| Formula | Case | Theory | Remark | G_rel of the 6th TS (Si–N bond scission, T = 25 °C, zero at separated reactants) [kJ/mol] |
|---|---|---|---|---|
| the aqueous cleavage of the Si-N bond of SiF3-NHSiH3 (a cluster model of silicon nitride) by NH2O⁻ | 3 further explicit waters, etchant at 1 mol/L, associative path | PBE0-D3(BJ)/SMD//B3LYP-D4 | this method missed its lab check; no saddle was found, so a constrained structure stands in for it | -58.9 |